DFT results

At the r2SCAN + spin-orbit coupling level, hole carriers in tetragonal CdZnTe2 in I-42d shows a Seebeck coefficient α for a doping density of 1e+18/cm³ at 600 K of 557 μV K⁻¹, a Seebeck coefficient α for a doping density of 1e+19/cm³ at 600 K of 360 μV K⁻¹, a Seebeck coefficient α for a doping density of 1e+20/cm³ at 600 K of 176 μV K⁻¹ and a Seebeck coefficient α for a doping density of 1e+21/cm³ at 600 K of 61 μV K⁻¹.

According to r2SCAN + spin-orbit coupling, conduction-band electrons in triclinic Sr2As6O11 in P1 has a Seebeck coefficient α for a doping density of 1e+18/cm³ at 600 K of -708 μV K⁻¹, a Seebeck coefficient α for a doping density of 1e+19/cm³ at 600 K of -510 μV K⁻¹, a Seebeck coefficient α for a doping density of 1e+20/cm³ at 600 K of -311 μV K⁻¹ and a Seebeck coefficient α for a doping density of 1e+21/cm³ at 600 K of -115 μV K⁻¹.

At the r2SCAN + spin-orbit coupling level, conduction-band electrons in trigonal CsAu3S2 in P-3m1 shows a Seebeck coefficient α for a doping density of 1e+18/cm³ at 600 K of -574 μV K⁻¹, a Seebeck coefficient α for a doping density of 1e+19/cm³ at 600 K of -382 μV K⁻¹, a Seebeck coefficient α for a doping density of 1e+20/cm³ at 600 K of -216 μV K⁻¹ and a Seebeck coefficient α for a doping density of 1e+21/cm³ at 600 K of -98 μV K⁻¹.

At the HSE06 + spin-orbit coupling level, conduction-band electrons in monoclinic K2NaBP2 in C2/m shows a Seebeck coefficient α for a doping density of 1e+18/cm³ at 600 K of -706 μV K⁻¹, a Seebeck coefficient α for a doping density of 1e+19/cm³ at 600 K of -507 μV K⁻¹, a Seebeck coefficient α for a doping density of 1e+20/cm³ at 600 K of -311 μV K⁻¹ and a Seebeck coefficient α for a doping density of 1e+21/cm³ at 600 K of -126 μV K⁻¹.

At the HSE06 + spin-orbit coupling level, holes in Mg2GeO4 in Fd-3m shows a Seebeck coefficient α for a doping density of 1e+18/cm³ at 600 K of 825 μV K⁻¹, a Seebeck coefficient α for a doping density of 1e+19/cm³ at 600 K of 626 μV K⁻¹, a Seebeck coefficient α for a doping density of 1e+20/cm³ at 600 K of 429 μV K⁻¹ and a Seebeck coefficient α for a doping density of 1e+21/cm³ at 600 K of 234 μV K⁻¹.

At the r2SCAN + spin-orbit coupling level, conduction-band electrons in tetragonal Mg2HgZnSe4 in I-42m shows a Seebeck coefficient α for a doping density of 1e+18/cm³ at 600 K of -350 μV K⁻¹, a Seebeck coefficient α for a doping density of 1e+19/cm³ at 600 K of -168 μV K⁻¹ and a Seebeck coefficient α for a doping density of 1e+20/cm³ at 600 K of -53 μV K⁻¹.

At the HSE06 + spin-orbit coupling level, hole carriers in tetragonal Zr2NiRuBi2 in I-42d shows a Seebeck coefficient α for a doping density of 1e+18/cm³ at 600 K of 585 μV K⁻¹, a Seebeck coefficient α for a doping density of 1e+19/cm³ at 600 K of 408 μV K⁻¹, a Seebeck coefficient α for a doping density of 1e+20/cm³ at 600 K of 230 μV K⁻¹ and a Seebeck coefficient α for a doping density of 1e+21/cm³ at 600 K of 118 μV K⁻¹.

At the HSE06 + spin-orbit coupling level, hole carriers in monoclinic SnGe2F8 in C2/m shows a Seebeck coefficient α for a doping density of 1e+18/cm³ at 600 K of 778 μV K⁻¹, a Seebeck coefficient α for a doping density of 1e+19/cm³ at 600 K of 580 μV K⁻¹, a Seebeck coefficient α for a doping density of 1e+20/cm³ at 600 K of 381 μV K⁻¹ and a Seebeck coefficient α for a doping density of 1e+21/cm³ at 600 K of 183 μV K⁻¹.

According to HSE06 + spin-orbit coupling, conduction-band electrons in tetragonal Ag2CdGeS4 in I-42m has a Seebeck coefficient α for a doping density of 1e+18/cm³ at 600 K of -371 μV K⁻¹, a Seebeck coefficient α for a doping density of 1e+19/cm³ at 600 K of -185 μV K⁻¹ and a Seebeck coefficient α for a doping density of 1e+20/cm³ at 600 K of -60 μV K⁻¹.

At the r2SCAN + spin-orbit coupling level, holes in Ag2CuVTe4 in P-42m (remark: The undoped crystal's own electrons and holes change the coefficient by 10 μV/K or more up to 10¹⁸ per cm³ at 600 K and up to 10¹⁹ at 900 K, and the second set's often at heavier doping and lower temperature too. Those values hang on the gap, and on giving electrons and holes the same relaxation time. r2SCAN usually makes a gap too narrow) shows a Seebeck coefficient α for a doping density of 1e+18/cm³ at 600 K of 452 μV K⁻¹, a Seebeck coefficient α for a doping density of 1e+19/cm³ at 600 K of 374 μV K⁻¹, a Seebeck coefficient α for a doping density of 1e+20/cm³ at 600 K of 201 μV K⁻¹ and a Seebeck coefficient α for a doping density of 1e+21/cm³ at 600 K of 76 μV K⁻¹.

At the r2SCAN + spin-orbit coupling level, hole carriers in rhombohedral Y3O3S in R-3 (remark: The undoped crystal's own electrons and holes change the coefficient by 10 μV/K or more up to 10¹⁸ per cm³ at 600 K and up to 10¹⁹ at 900 K, and the second set's often at heavier doping and lower temperature too. Those values, of which some even have their sign reversed, hang on the gap, and on giving electrons and holes the same relaxation time. r2SCAN usually makes a gap too narrow. HSE06 gives these bands a gap of 1.39 eV) shows a Seebeck coefficient α for a doping density of 1e+18/cm³ at 600 K of 780 μV K⁻¹, a Seebeck coefficient α for a doping density of 1e+19/cm³ at 600 K of 598 μV K⁻¹, a Seebeck coefficient α for a doping density of 1e+20/cm³ at 600 K of 400 μV K⁻¹ and a Seebeck coefficient α for a doping density of 1e+21/cm³ at 600 K of 197 μV K⁻¹.

At the r2SCAN + spin-orbit coupling level, hole carriers in cubic TaPtAl in F-43m (remark: The undoped crystal's own electrons and holes change the coefficient by 10 μV/K or more up to 10¹⁸ per cm³ at 600 K and up to 10¹⁹ at 900 K, and the second set's often at heavier doping and lower temperature too. Those values hang on the gap, and on giving electrons and holes the same relaxation time. HSE06 gives these bands a gap of 1.12 eV) shows a Seebeck coefficient α for a doping density of 1e+18/cm³ at 600 K of 636 μV K⁻¹, a Seebeck coefficient α for a doping density of 1e+19/cm³ at 600 K of 455 μV K⁻¹, a Seebeck coefficient α for a doping density of 1e+20/cm³ at 600 K of 260 μV K⁻¹ and a Seebeck coefficient α for a doping density of 1e+21/cm³ at 600 K of 91 μV K⁻¹.